Computed values

Task: estimate the DFT (r2SCAN) result for strontium yttrium lutetium fluoride (SrYLuF8) [C2].
Answer: ΔHf -4.4 eV/atom

Q: What does hybrid DFT (HSE06) give for a neutral Rh-on-Co antisite (next to 11 Co and 1 Rh) in RhCo8 intermetallic [I4/mmm] (simulation box of 27 atoms) (remark: doubtful: the cells may be in different spin or electronic states, so their differences needn't come from the stated change)?
A: The near-Fermi-level density of states (DOS, window half-width ≈ 0.4 eV) is 0.379 states/eV per atom, the spin polarisation near the Fermi level is -37.42 %, the total spin magnetic moment of the cell is 48.52 μB and the largest local magnetic moment (spin contribution) is 2.178 μB.

Q: What does DFT-PBEsol give for a neutral vacant Ti site (next to 6 N) in Ti3CN2 [P4/nmm] (relative to the pure elements, supercell of 48 atoms)?
A: The formation enthalpy is 4.0 eV.

Q: What does DFT-PBEsol give for Sb incorporated on the Mo sublattice in beta-ZnMoO4 (on 1 of 4 sublattice sites)?
A: The substitution energy E_sub is 4.3 eV.

Q: What does DFT (r2SCAN) give for Ga2Al2PSbAs2 [Pm] (remark: doubtful)?
A: The hole effective mass (harmonic mean over directions) is 0.329 m_0.

Task: estimate the MACE-MPA-0 (machine-learned potential) result for a neutral Si vacancy (site 2 of 2) in Ba2ZnSi3 [Fmmm] (24-atom cell, from the pure elements).
Answer: formation enthalpy 1.5 eV

Task: estimate the DFT (r2SCAN) result for a (100)-oriented surface of CoPdNi intermetallic [C2/m] (10.6 Å thick).
Answer: total magnetic moment per atom 1.0 μB per atom

Q: What does MACE-MPA-0 (machine-learned potential) give for O incorporated on the Cl sublattice in PbFCl-type CaHCl (on 1 of 16 sublattice sites)?
A: The substitution energy E_sub is -0.4 eV.

Task: estimate the hybrid DFT (HSE06) result for VAu intermetallic [P21/m] (remark: doubtful: it includes the strain energy of another functional's geometry).
Answer: ΔHf 0.0 eV/atom

Q: What does hybrid DFT (HSE06) give for the (110) surface of Fe2PtPd [P4/mmm] (7.6 Å film)?
A: The calculated band gap is 0.0 eV.

Task: estimate the PBEsol+DMFT result for Ge incorporated on the Ga sublattice (site 1 of 3) in MnGa intermetallic [R-3m] (on 1 of 13 sublattice sites).
Answer: long-time d-shell moment in the paramagnet (maximum over sites) 2.836 μB and largest unscreened (instantaneous) d-shell local moment 3.180 μB

Q: What does DFT-PBEsol give for Ta incorporated on the Ti sublattice in titanium palladium germanide (TiPdGe) [P31m] (on 1 of 9 sublattice sites)?
A: The substitution energy E_sub is 0.9 eV.

Q: What does DFT-PBEsol give for a (11-20)-oriented surface of BaAgBi intermetallic [P-6m2] (4.9 Å thick)?
A: The γ_surf is 0.7 J m⁻².

Q: What does MACE-MPA-0 (machine-learned potential) give for Cs2InCrI5Cl [I4mm] (remark: not the ground state)?
A: The ΔHf is -1.1 eV/atom.

Task: estimate the HLE17 result for the (100) surface of AlB2PAs2 [Imm2] (3.5 Å film).
Answer: calculated band gap 2.1 eV

Task: estimate the DFT (r2SCAN) result for the (100) surface of Ti2PdNi2 [P4/mbm] (13.5 Å film).
Answer: workfunction 4.0 eV